Calculated properties

CaIn2Sb (P4/mmm) / PET-MAD-S 1.6 (machine-learned potential) (remark: without LO-TO splitting) / highest zone-center phonon 179 cm⁻¹